formula & symmetry & system & functional & remark & result \\
\hline
orthorhombic TlScZrSe$_5$ & Cmcm & Sc-on-Zr antisite (Sc$_{\mathrm{Zr}}$) & a hydrogen-like model (on r2SCAN+rVV10's band mass) & a hydrogen-like estimate & E$_A$ − E$_{VBM}$ of the defect (HSE06) 0.02 eV; deepest defect level from the nearest band edge (HSE06) 0.02 eV \\
monazite-type neodymium(III) arsenate & - & F incorporated on the O sublattice (F$_{\mathrm{O}}$) & the study of a defect in HSE06 (with r2SCAN's lattice and size correction) & 4f levels left out & E$_A$ − E$_{VBM}$ of the defect (HSE06) 3.49 eV; deepest defect level from the nearest band edge (HSE06) 2.81 eV; E$_C$ − E$_D$ of the dopant (HSE06) 2.81 eV \\
orthorhombic BiSbSe$_3$ & Pnma & Cl incorporated on the Se sublattice (Cl$_{\mathrm{Se}}$) & the study of a defect in HSE06 (with r2SCAN+rVV10's lattice and size correction) & - & E$_A$ − E$_{VBM}$ of the defect (HSE06) 1.36 eV; deepest defect level from the nearest band edge (HSE06) 0.08 eV; Cl donor level below the conduction band minimum (HSE06) 0.08 eV \\
cation-ordered wurtzite Zn$_3$WN$_4$ & - & O incorporated on the N sublattice (O$_{\mathrm{N}}$) & the study of a defect in HSE06 (with r2SCAN+rVV10's lattice and size correction) & - & E$_A$ − E$_{VBM}$ of the defect (HSE06) 3.68 eV; deepest defect level from the nearest band edge (HSE06) 0.77 eV; E$_C$ − E$_D$ of the dopant (HSE06) 0.77 eV \\